Computed values

r2SCAN meta-GGA run on Ta2AlC MAX phase [No. 194], Li_Ta defect, 1 in 16 finished: DOS within ~0.4 eV of EF = 0.285 states/eV per atom
r2SCAN-L run on Zr2Ti3NbN6 [No. 156], Bi_Zr defect (site 1 of 2), 1 in 8 finished: DOS within ~0.4 eV of EF = 0.407 states/eV per atom
r2SCAN meta-GGA run on Fe2Pt4Ni3 [No. 12], neutral Vac_Fe defect, 36-atom cell finished: DOS within ~0.4 eV of EF = 0.775 states/eV per atom, spin polarisation near the Fermi level = -59.31 %, cell spin magnetic moment = 38.65 μB, maximum site-projected spin moment = 3.394 μB
SG4 run on Nb4Si4Bi3Sb [No. 107] finished: DOS within ~0.4 eV of EF = 0.306 states/eV per atom
r2SCAN-L run on Y2IrRh3Ge4 [No. 115] finished: DOS within ~0.4 eV of EF = 0.477 states/eV per atom
DFT (PBEsol) run on CdSnBi2 [No. 122], neutral Vac_Cd defect, 32-atom cell (remark: doubtful) finished: DOS within ~0.4 eV of EF = 0.362 states/eV per atom
HISS run on CuGaGe [F-43m], Al substituting for Ga, 1 in 8 finished: DOS within ~0.4 eV of EF = 0.275 states/eV per atom
DFT (PBEsol) run on diniobium carbide (Nb2C) [No. 60], Ta_Nb defect, 1 in 16 finished: DOS within ~0.4 eV of EF = 0.529 states/eV per atom